Simulation summary

DFT (PBE) predicts that monoclinic TiVGeSi₃ [C2] has a formation energy of -0.4 eV per atom.
DFT (PBEsol) predicts that Mn2NiPd3Ge3 [Amm2] has a formation energy of -0.3 eV per atom.
DFT (LDA) predicts that cubic Y₃ThN₄ [Pm3̄m] has a formation energy of -2.0 eV per atom.
DFT (PBEsol) predicts that triclinic YLaSiGeO₇ [P1] has a formation energy of -3.0 eV per atom.